PBEsol run on tetragonal ordered MgS0.5Te0.5 in P-4m2 finished: elastic stiffness c13 = 39.72 GPa, elastic stiffness c33 = 50.26 GPa, elastic stiffness c44 = 19.28 GPa, Poisson's ratio from the Hill-averaged bulk and shear moduli = 0.359, longitudinal sound velocity vl (polycrystalline) = 4.506 km s⁻¹, transverse sound velocity vt of the polycrystalline aggregate = 2.114 km s⁻¹